DFT results

According to HSE06 ΔSCF on r2SCAN geometries, a defect pair of H in an interstitial position and H in an interstitial position in rhombohedral perovskite LaAlO₃ (charge 0, atom: O with 2 Al at 1.91 Å and 4 La at 2.45 to 3.10 Å, 2.1 Å from the defect) (remark: such values missed their lab check) has a core-level O 1s binding-energy shift (relative to the perfect crystal) of -0.23 eV.
According to r2SCAN ΔSCF, an O atom (neighbours Ga at 1.83 Å (which has 4 O), In at 2.12 Å (4 O), In at 2.13 Å (4 O); 2.69 Å from the defect) at an O vacancy (charge 0; the missing O was bonded to 3 In; nearest metals In at 1.4 Å, In at 2.1 Å, In at 2.2 Å, Ga at 3.1 Å and Zn at 3.3 Å) in amorphous In-Ga-Zn oxide (In:Ga:Zn = 2:3:1) (remark: not checked against measurements; a learned potential made the glass) has a core-level O 1s binding-energy shift (relative to its element's mean in the defect-free film) of -0.09 eV.